DFT results

A Ga atom (bonded to 4 O at 1.82 to 1.90 Å) in a-InGaZnO<sub>4</sub> (low density, 5.53 g/cc) (quenched sample no. 8, free of defects) was studied in LAK on r2SCAN geometries (remark: such values missed their lab check; a learned potential made the glass), where its nuclear quadrupole coupling constant C_Q of ⁷¹Ga equals 20.8 MHz.
Within LAK on r2SCAN geometries, a Ga atom (bonded to 5 O at 1.88 to 2.03 Å) in amorphous In-Ga oxide (In:Ga = 1:1) (defect-free, quenched sample 1) (remark: such values missed their lab check; a learned potential made the glass) is found to have a nuclear quadrupole coupling constant C_Q of ⁷¹Ga of -9.7 MHz.
Within r²SCAN, a Ga atom (bonded to 4 O at 1.81 to 1.92 Å) in non-crystalline Ga-Zn oxide of metal composition Ga:Zn = 5:1 (quenched sample no. 2, free of defects) (remark: such values missed their lab check; a learned potential made the glass; the sign means little, as η is near 1) is found to have a nuclear quadrupole coupling constant C_Q of ⁷¹Ga of 14.4 MHz and an EFG asymmetry parameter η of 0.90.
A Ga atom (bonded to 5 O and 1 H; to 5 O without the defect; 2.06 Å from the defect) at interstitial H (charge -1; as H on metal; nearest metals Ga at 1.6 Å, Ga at 2.1 Å, Ga at 2.8 Å, Ga at 2.8 Å and Ga at 3.5 Å) in glassy Ga<sub>2</sub>O<sub>3</sub> was studied in HSE06 on r2SCAN geometries (remark: such values missed their lab check; a learned potential made the glass; usually not the lowest form at this charge), where its nuclear quadrupole coupling constant C_Q of ⁷¹Ga equals 10.1 MHz.
A Ga atom (bonded to 4 O; 2.46 Å from the defect) at an O vacancy (charge +2; the missing O was bonded to 1 In, 1 Ga and 1 Zn; nearest metals Zn at 2.0 Å, Ga at 2.5 Å, In at 2.5 Å, Zn at 3.2 Å and Ga at 3.6 Å) in amorphous In-Ga-Zn-O (In:Ga:Zn = 4:2:3) was studied in HSE06 on r2SCAN geometries (remark: such values missed their lab check; a learned potential made the glass), where its nuclear quadrupole coupling constant C_Q of ⁷¹Ga equals 19.6 MHz.
A Ga atom (bonded to 4 O; 3.86 Å from the defect) at an O vacancy holding one H (charge +1; as H on metal; the missing O was bonded to 2 Ga and 1 Zn; nearest metals Ga at 1.7 Å, Zn at 1.9 Å, Ga at 2.1 Å, Ga at 2.9 Å and In at 3.5 Å) in amorphous In-Ga-Zn-O (In:Ga:Zn = 1:3:2) was studied in HSE06 on r2SCAN geometries (remark: such values missed their lab check; a learned potential made the glass), where its nuclear quadrupole coupling constant C_Q of ⁷¹Ga equals 11.6 MHz.